DFT results

HfMn3B2 in P6/mmm was studied in r²SCAN, where its plasma frequency equals 3.92 eV, its rms Fermi velocity equals 3.78 ×10⁵ m/s, its resistivity times mean free path equals 13.8 ×10⁻¹⁶ Ω m², its lowest plasma frequency equals 2.95 eV, its highest plasma frequency equals 5.35 eV and its resistivity times mean free path along best axis equals 9.10 ×10⁻¹⁶ Ω m². Lu<sub>2</sub>Ni<sub>2</sub>In in P4/mbm was studied in r²SCAN, where its electrons per atom (filled shells, Lu 5d) equals 2.3, its band centre from the Fermi level (filled shells, Lu 5d) equals -2.41 eV, its electrons per atom (filled shells, Lu 4f) equals 14, its band centre from the Fermi level (filled shells, Lu 4f) equals -4.62 eV, its electrons per atom (filled shells, Ni 3d) equals 8.9 and its band centre from the Fermi level (filled shells, Ni 3d) equals -1.78 eV. Within r²SCAN, AgHg<sub>2</sub>PO<sub>4</sub> in Pbam is found to have a hole mass (along c) of 0.45 m_e, a hole mass (along b) of 0.76 m_e and a hole mass (along a) of 0.95 m_e. Within r²SCAN, Sc<sub>3</sub>Rh<sub>2</sub>Si<sub>4</sub> in C2/m is found to have an electrons per atom (filled shells, Sc 3d) of 1.9, a band centre from the Fermi level (filled shells, Sc 3d) of -2.29 eV, an electrons per atom (filled shells, Rh 4d) of 8.4, a band centre from the Fermi level (filled shells, Rh 4d) of -3.49 eV, an electrons per atom (filled shells, Si 3p) of 3.0 and a band centre from the Fermi level (filled shells, Si 3p) of -3.69 eV.